According to HSE03, the (0001) surface of Y2Pt6P in R-3m (11.3 Å film) has a calculated electronic band gap of 0.0 eV.

At the HSE level, neutral antisite Al on the In sublattice (site 4 of 4) in In5Al3As8 in P222 (32-atom supercell, referenced to the pure elements) (remark: doubtful: it includes the strain energy of another functional's geometry) shows a defect formation enthalpy ΔHf of -0.4 eV.

At the EV93 level, the (001) surface of Y2Hf2N3 in C2/m (16.4 Å film) shows a work function of 3.4 eV.

At the GGA-PBEsol level, a (1 0 0)-oriented surface of SrRhGa3 in I4mm (8.7-Å-thick slab) shows a work function of 3.4 eV.

According to r²SCAN, a (1 0 0)-oriented surface of La4YSn3 in I4/mcm (12.4-Å-thick slab) has a D(E) averaged from about 0.2 eV below to about 0.2 eV above EF of 0.930 states/eV per atom.

At the r2SCAN+rVV10 level, a (1 1 0)-oriented surface of Zr2Ni2In in Cmmm (7.5-Å-thick slab) shows a D(E) averaged from about 0.2 eV below to about 0.2 eV above EF of 0.934 states/eV per atom.

According to HSE, a (0 1 0)-oriented surface of BaSr4O5 in C2/m (3.7-Å-thick slab) has an electron affinity χ of 1.0 eV.

According to HSE, substitutional Sn on the Zr site (site 4 of 4) in Zr4VCN4 in Cm (substitution level 1/12) has a D(E) averaged from about 0.4 eV below to about 0.4 eV above EF of 0.275 states/eV per atom.